Formula; Case; Method; Remark; Result
a free-standing (001) film of 6 cation layers cut from polar orthorhombic (Pca21) ZrO2; polar axis c, at -1.5% biaxial strain, bare, faces named by its polarization as cut; r2SCAN+rVV10; "not checked against measurements; the film left that phase as it relaxed, and what it became depends on the search"; "spacing between cation layers 1 and 2 (counted from the polarization's positive face) 2.651 Å; spacing between cation layers 2 and 3 (counted from the polarization's positive face) 2.630 Å; spacing between cation layers 3 and 4 (counted from the polarization's positive face) 2.622 Å; spacing between cation layers 4 and 5 (counted from the polarization's positive face) 2.630 Å; spacing between cation layers 5 and 6 (counted from the polarization's positive face) 2.650 Å"
a free-standing (111) film of 5 cation layers cut from non-polar orthorhombic (Pbcn) HfO2; indexed on a 4.9 × 5.7 × 5.2 Å cell, at +3% biaxial strain, bare; r2SCAN+rVV10; not checked against measurements; "spacing between cation layers 1 and 2 (counted from the surface, mean of both faces) 2.954 Å; spacing between cation layers 2 and 3 (counted from the surface, mean of both faces) 2.959 Å"